Simulation summary

At the HSE06 level, Se on O's site in wurtzite ZnO (P63mc) (charge +1, spin 1/2, about C1 symmetry, nucleus: Zn with 3 O at 1.92 to 1.93 Å and 1 Se at 2.49 Å, 2.49 Å from the atom with the most spin) (remark: the isotropic part lacks core polarization) shows a smallest-magnitude principal value of the ⁶⁷Zn hyperfine tensor of -25.7 MHz, a ⁶⁷Zn principal hyperfine coupling constant (intermediate in magnitude) of -47.3 MHz and a ⁶⁷Zn A-tensor principal value (largest by magnitude) of -48.8 MHz.